| Formula | System | Theory | Remark | O 1s binding energy shift in the initial-state approximation, relative to the O mean in the pristine film [eV] | Defect-induced initial-state shift in the O 1s binding energy of the same atom [eV] |
|---|---|---|---|---|---|
| a-InGaZnO₄ | O atom (bonded to 2 Ga and 1 Zn; 3.11 Å from the defect) at an O vacancy (charge +2; the missing O was bonded to 1 In, 1 Ga and 1 Zn; nearest metals Zn at 2.0 Å, Ga at 2.3 Å, In at 2.5 Å, Ga at 3.1 Å and Ga at 3.3 Å) | r2SCAN | not checked against measurements; a learned potential made the glass; without the cell's charged background, about 0.2 eV higher per unit of positive charge; with the core hole its sign may differ | 0.07 | -0.04 |